We ran PBEsol (partly with r2SCAN force constants) + T-matrix and Boltzmann transport on Si on N's site in wurtzite GaN (P63mc) (charge -1, no free-carrier scattering, 1e20 defects/cm³, 300 K, relaxation-time approximation) (remark: the same calculation in r2SCAN missed its lab check on dopants that give free carriers; the defect's scattering is probably a little low; the change in the bonds probably reaches beyond the atoms calculated) and found that its ν at 50% cumulative κ_L is 2.1 THz and its mean free path below which phonons carry 50% of the heat is 730 nm. When an unsupported (111) nanosheet comprising 5 cationic layers of m-HfO2 (P21/c) (with 1 HCl taken up on each face per 49 Å² cell) is calculated with r2SCAN+rVV10 (remark: not checked against measurements), the mean Bader charge of the cations in cation layer 1, counted inward from the surface and averaged over the two faces is 2.63 e, the mean Bader charge of the cations in cation layer 2, counted inward from the surface and averaged over the two faces is 2.65 e and the mean Bader charge of the cations in cation layer 3, counted inward from the surface and averaged over the two faces is 2.65 e. When an O atom (bonded to 1 In and 2 Ga; 3.71 Å from the defect) at an O vacancy holding one H (charge -1; as H on metal; the missing O was bonded to 1 In, 1 Ga and 1 Zn; nearest metals In at 1.7 Å, Zn at 1.8 Å, Ga at 2.3 Å, In at 3.7 Å and In at 4.2 Å) in low-density a-InGaZnO4 (ρ = 4.75 g/cm³) is calculated with r²SCAN (remark: such values missed their lab check; a learned potential made the glass; metals trap two of the electrons, and in HSE06 such forms are almost never as stable as charge +1), the NQCC C_Q for ¹⁷O is 3.77 MHz and the quadrupolar asymmetry parameter η_Q is 0.17. We ran LAK on r2SCAN geometries on a Ga atom (bonded to 4 O; 3.37 Å from the defect) at interstitial H (charge -1; as a hydroxyl; nearest metals Ga at 2.5 Å, Ga at 2.5 Å, Ga at 2.7 Å, Ga at 3.0 Å and Ga at 3.1 Å) in amorphous In-Ga-O with In:Ga = 1:5 (remark: such values missed their lab check; a learned potential made the glass; metals trap two of the electrons, and in HSE06 such forms are almost never as stable as charge +1; includes a lasting rearrangement of the glass) and found that its ⁷¹Ga quadrupole coupling constant (C_Q) is -14.1 MHz.